Simulation summary

With PBEsol on HSE06 geometries, we obtain for Mg on Zr's site next to N on O's site in monoclinic ZrO2 (P21/c) (charge 0, spin 1/2, on the O site with 3 Zr at a mean 2.09 Å, about C1 symmetry, nucleus: O with 1 N at 1.37 Å, 1 Mg at 2.16 Å and 1 Zr at 2.22 Å, 1.37 Å from the atom with the most spin) a ¹⁷O isotropic hyperfine coupling constant of -7.88 MHz, a ¹⁷O anisotropic HFCC A_aniso (A∥ = A_iso + 2A_aniso) of -33.9 MHz, a ¹⁷O quadrupolar coupling constant CQ of -11.2 MHz and an atomic spin population (Voronoi partitioning) of 0.200 electrons.
Calculations on a Li interstitial next to Sc on the Hf site in m-HfO2 (charge +1, spin 1/2, about C1 symmetry, nucleus: O with 1 Li at 2.07 Å, 2 Hf at 2.08 to 2.16 Å and 1 Sc at 2.10 Å, 2.62 Å from the atom with the most spin) with r²SCAN on HSE06 geometries (remark: in a test radical the isotropic part was over 25% off the all-electron value) yield a ¹⁷O isotropic hyperfine coupling constant of -20.1 MHz and a ¹⁷O anisotropic HFCC A_aniso (A∥ = A_iso + 2A_aniso) of -17.7 MHz.
With HSE06, we obtain for Ga on the Al site next to C on the O site in alpha-Al2O3 (R-3c) (charge -1, spin 1/2, about C1 symmetry, nucleus: O with 3 Al at 1.85 to 1.93 Å and 1 Ga at 1.94 Å, 3.01 Å from the atom with the most spin) a ¹⁷O isotropic hyperfine coupling constant of -9.12 MHz, a ¹⁷O anisotropic HFCC A_aniso (A∥ = A_iso + 2A_aniso) of -2.59 MHz, a ¹⁷O quadrupolar coupling constant CQ of 2.32 MHz, an EFG asymmetry parameter η of 0.77, an atomic spin population (Voronoi partitioning) of 0.014 electrons and a s-orbital spin population in the atom's PAW sphere of 0.001 electrons.